## hydroxylated α-cristobalite SiO₂(101) (single silanols, 4.9 OH/nm²), band of the antisymmetric Si-O stretch of O bonded to two Si (one mode per cell) at the reacting site before the step O-SiMe3* + Al2Me6 → O-Al2Me5* + SiMe4 (earlier: SiMe3(NMe2) binds at O-H and loses NMe2 as HNMe2), 1.6 nm² surface cell
r2SCAN+rVV10 results
remark: such values missed their lab check in r2SCAN+rVV10
wave number (harmonic): 1084 cm⁻¹
harmonic wavenumber after deuteration (H → D): 1085 cm⁻¹